Computed values

substitutional N on an O site with added H near the amorphous Al₂O₃/amorphous In₃GaZn₂O₈ interface, 0.1 Å deep in a-In₃GaZn₂O₈, measured from interface 1 / HSE06 (remark: one site in one model; not checked against measurements) / binding energy (positive if bound) relative to interstitial H 5.3 Å into the amorphous In3GaZn2O8 (Fermi level at the CBM of amorphous In3GaZn2O8) 0.29 eV